Simulation summary

Task: estimate the r²SCAN+D3(BJ) result for Ag3Al2GaS6 (space group P31m) (remark: doubtful: it includes the strain energy of another functional's geometry).
Answer: heat of formation -0.8 eV per atom

Q: What does HSE give for Mg3ZnSi2O8 (space group Cm)?
A: The heat of formation is -2.5 eV per atom.

Task: estimate the PET-OMat-S (machine-learned potential) result for In3GaAlP5 (space group Cm).
Answer: heat of formation -0.3 eV per atom

Task: estimate the r²SCAN result for RbMgN3O6 (space group R3).
Answer: heat of formation -0.9 eV per atom

Q: What does WC give for ScInN2 (space group Pmmn) (remark: doubtful: it includes the strain energy of another functional's geometry)?
A: The heat of formation is -0.9 eV per atom.

Q: What does LDA give for PtSn2Se6 (space group R-3)?
A: The heat of formation is -0.4 eV per atom.

Task: estimate the r²SCAN result for CaZnSi (space group C2/m).
Answer: heat of formation -0.4 eV per atom

Q: What does GGA-PBEsol give for Sc2HfCdC (space group P4/mmm)?
A: The heat of formation is -0.5 eV per atom.

Task: estimate the r²SCAN result for LuScSe2 (space group R-3m).
Answer: heat of formation -1.8 eV per atom

Task: estimate the HSE result for Nb8Cu2AlIn (space group P422).
Answer: heat of formation 0.1 eV per atom

Q: What does GGA-PBEsol give for InGa3BSb5 (space group R3m)?
A: The heat of formation is 0.1 eV per atom.

Task: estimate the SevenNet-l3i5 (machine-learned potential) result for MgZnPtO4 (space group Imma).
Answer: heat of formation -1.4 eV per atom

Q: What does rVV10 give for Pt3STe4Se (space group R3)?
A: The heat of formation is -0.3 eV per atom.

Task: estimate the MACE-MPA-0 (machine-learned potential) result for Al6N2PAs3 (space group P3m1).
Answer: heat of formation -0.5 eV per atom

Q: What does GGA-PBEsol give for lithium aluminum selenide (space group R-3m)?
A: The heat of formation is -1.0 eV per atom.

Task: estimate the r²SCAN result for HfTa2N (space group P4/nmm).
Answer: heat of formation -0.9 eV per atom